| compound | system | functional | remark | result |
|---|---|---|---|---|
| amorphous Si3N4 with 4.3 NH2 and 4.3 NH per nm² | band of the antisymmetric N-H stretch of hydrogen-bonded NH2 bonded to Si (one mode per cell) at the reacting site before the step N-H* + HfCl4 → N-HfCl3* + HCl, 1.2 nm² cell | rev-vdW-DF2 | not checked against measurements; one small patch, and a learned potential made the glass | infrared intensity per cell for polarization perpendicular to the surface 0.9 km/mol |
| otherwise H-covered Si(110) | band of the Si-H stretch of SiH bonded to Ge and two Si (one mode per cell) beside the reacting site before the step SiH4(g) → SiH3* + H* (at two bonded surface atoms (bare Ge and bare Ge)), 1.3 nm² cell | PBEsol | not checked against measurements | infrared intensity per cell for polarization perpendicular to the surface 8.6 km/mol |
| (101̄0) face of AlN whose topmost Al atoms each carry one OH and whose topmost N atoms each carry one H | band of the antisymmetric Al-N stretch of NH bonded to three Al (2 modes per cell) at the reacting site before the step O-H* + MoO2Cl2 → O-MoO2Cl* + HCl, computational cell 0.9 nm² in area | PBEsol | not checked against measurements; less sure, as it couples to atoms that were held | infrared intensity per cell for polarization perpendicular to the surface 1.5 km/mol |
| 2×1 Si₀.₅Ge₀.₅(001) with an adlayer of hydrogen everywhere but the reacting site | band of the antisymmetric deformation of GeH3 bonded to Si (4 modes per cell) at the reacting site after the step Ge2H6(g) → GeH3* + GeH3* (at the two atoms of one dimer (bare Si and bare Si)), computational cell 2.5 nm² in area | PBEsol | not checked against measurements; the product may have lower forms; rough, from few k-points | infrared intensity per cell, sum of the two in-plane polarizations 220 km/mol |